First-principles data

gas-phase silylation Rh(hfac)(CO)2 + Si2H6 → Rh(SiH3)(CO)2 + SiH3OC(CF3)(CHC(CF3)(O)), hfac: hexafluoroacetylacetonate by ωB97X-D3(BJ) => ΔS$_{r}$(T = 298 K, P = 1 bar) 47.0 J/(mol K), ΔZPVE from reactants to products 1.5 kJ/mol
vapor-phase ligand metathesis of TaF5 with AlCl3 giving TaClF4 and AlCl2F by ωB97X-D3(BJ) => ΔS$_{r}$(T = 298 K, P = 1 bar) 16.4 J/(mol K), ΔZPVE from reactants to products 0.2 kJ/mol